{"formula": "cubic RbKMnF6", "sg": "F-43m", "case": "spins up-up-down-down", "xc": "GGA-PBEsol", "largest spin moment on one atom [μB]": 2.699, "energy relative to the parallel start [meV per Mn atom]": -0.774}
{"formula": "β-CrPO4", "sg": "Cmcm", "case": "spins alternating (010) planes", "experiment": "CrPO4 (β, CrVO4 type, Cmcm): ordered moment 2.5 μB (for Cr, neutron diffraction)", "xc": "GGA-PBEsol", "largest spin moment on one atom [μB]": 2.788, "energy relative to the ferromagnetic start [meV per Cr atom]": -6.91}